compound & case & functional & remark & energy of segregation from the same kind of site in bulk NiSi to the most stable site (negative if bound) [eV] \\
\hline
Ni substituting for Si at the (101) twin boundary in MnP-type NiSi & 0.99 solute atoms per nm² & r²SCAN & not checked against measurements; a lower structure may exist & -0.28 \\